Calculated properties

We ran LAK on r2SCAN geometries on an O atom (bonded to 2 In and 2 Zn; 3.78 Å from the defect) at interstitial H (charge -1; as a hydroxyl; nearest metals Zn at 2.5 Å, In at 2.7 Å, In at 2.9 Å, Zn at 3.0 Å and In at 3.4 Å) in low-density a-InGaZnO$_4$ model with ρ = 5.24 g·cm⁻³ (remark: such values missed their lab check; a learned potential made the glass; the structure isn't a minimum in HSE06; it may ionize in a larger cell; metals trap two of the electrons, and in HSE06 such forms are almost never as stable as charge +1; the sign means little, as η is near 1) and found that its ¹⁷O NMR quadrupolar coupling parameter C_Q is -1.82 MHz.